Calculated properties

O-vacancy–2F complex near the Al2O3/In0.5Ga0.5As(001) interface, In0.5Ga0.5As cation-terminated, 0.1 Å from interface 1 into the In0.5Ga0.5As, whose upper (001) face is cation-terminated and abuts Al2O3 by HSE06 (remark: one site in one model; one charge is only metastable; a nearby site is lower; a lower state of another sort isn't counted; this method missed its lab check) → transition level above valence band of In0.5Ga0.5As (0/-2) 1.05 eV
interstitial H near the pseudomorphic In0.5Ga0.5As/InP(001) interface, 3.1 Å into In0.5Ga0.5As from interface 1, bonded to 1 As in charge state +1 and to 1 Ga in charge state -1 by r2SCAN (remark: one site in one model; one charge is only metastable; its depth differs with its charge; the same calculation in HSE06 missed its lab check) → transition level above valence band of In0.5Ga0.5As (+1/-1) 0.56 eV, transition level above valence band of In0.5Ga0.5As (0/-1) 0.29 eV